| Compound | Case | Theory | Remark | Result |
|---|---|---|---|---|
| bare, unpassivated ($\bar{1}$11) surface of the monoclinic polymorph of HfO$_2$ | F atom (in F5Mo; bonded to Mo, and to 2 Hf of the surface) of the adsorbed product of the step MoF6 → MoF5* + F*, at a coverage of 0.76/nm² | HSE06 ΔSCF on r2SCAN+rVV10 geometries | its lab check passed, but had no case like this; the product may have lower forms | F 1s BE (vs. E$_{vac}$ of the adsorbate-free surface, one-point calibration to experiment) 690.15 eV |
| clean (0001) face of Al$_2$O$_3$ in the alpha phase | F atom (in C2H6FSi; bonded to Si, and to Al of the surface) of reacted SiMe3F (split into C2H6FSi (on Al and O) and CH3 (on Al)), at a coverage of 0.73/nm² | r2SCAN ΔSCF on r2SCAN+rVV10 geometries | its lab check passed, but had no case like this; other products may be lower | F 1s BE (vs. E$_{vac}$ of the adsorbate-free surface, one-point calibration to experiment) 692.79 eV |
| hydroxylated α-cristobalite SiO$_2$(101) (single silanols, 4.9 OH/nm²) | F atom (bonded to Ta; F-Ta 1.87 Å; one of 4 alike) of intact adsorbed TaF5, at a coverage of 0.61/nm² | r2SCAN ΔSCF on r2SCAN+rVV10 geometries | its lab check passed, but had no case like this | F 1s BE (vs. E$_{vac}$ of the adsorbate-free surface, one-point calibration to experiment) 691.60 eV |
| clean (100) surface of silicon with p(2×2) ordering of buckled dimers | F atom (in F3S; bonded to S; F-S 1.75 Å; one of 2 alike) of reacted SF6 (split into F3S (on Si) and 3 × F (on Si)), at a coverage of 0.85/nm² | r2SCAN ΔSCF on r2SCAN+rVV10 geometries | its lab check passed, but had no case like this; other products may be lower | F 1s BE (vs. E$_{vac}$ of the adsorbate-free surface, one-point calibration to experiment) 689.31 eV |
| Ru(0001), with a quarter layer of O in hcp hollows (2×2) | F atom (bonded to 3 Ru of the surface) of reacted SF4 (split into F3S (on Ru) and F (on Ru)), coverage 0.99 per nm² | PBEsol ΔSCF on r2SCAN+rVV10 geometries | its lab check passed, but had no case like this; other products may be lower | F 1s BE (vs. E$_F$, one-point calibration to experiment) 683.17 eV |
| RuAl(110) (clean surface) | F atom (bonded to Al and Ru of the surface; one of 3 alike) of reacted hexafluorobutadiene (split into 3 × F (on Al and Ru) and C4F3 (on Al and Ru)), at a coverage of 1.00/nm² | r2SCAN ΔSCF on r2SCAN+rVV10 geometries | its lab check passed, but had no case like this; other products may be lower | F 1s BE (vs. E$_F$, one-point calibration to experiment) 684.22 eV |
| Ir(111)-(2×2)-O (θ = 1/4, fcc sites) | F atom (bonded to Ir of the surface; one of 3 alike) of reacted ClF3 (split into Cl (on Ir) and 3 × F (on Ir)), at a coverage of 0.98/nm² | r2SCAN ΔSCF on r2SCAN+rVV10 geometries | its lab check passed, but had no case like this; other products may be lower | F 1s BE (vs. E$_F$, one-point calibration to experiment) 681.82 eV |
| β-Si$_3$N$_4$(0001) slab terminated by 6.0 NH$_2$ and 6.0 NH per square nanometer of surface | F atom (no bond to the surface; accepting 3 H bonds from N) of reacted ClF3 (split into ClF2 (with no bond to the surface) and F (on N)), at a coverage of 0.67/nm² | HSE06 ΔSCF on r2SCAN+rVV10 geometries | its lab check passed, but had no case like this; other products may be lower | F 1s BE (vs. E$_{vac}$ of the adsorbate-free surface, one-point calibration to experiment) 687.35 eV |